Calculated properties

Calculations on a (010) film of GaAl2N3 (about 14 Å thick ({110} on the underlying cubic axes), with B for the outermost Al) with r2SCAN meta-GGA yield an ionization potential (IP) of 6.00 eV.

With PET-MAD-S 1.6 (machine-learned potential), we obtain for LaPd4Pt2Sb in P-4m2 a formation energy referenced to the P4/mmm phases of LaPd6Sb and LaPt6Sb of -7.432 meV atom⁻¹.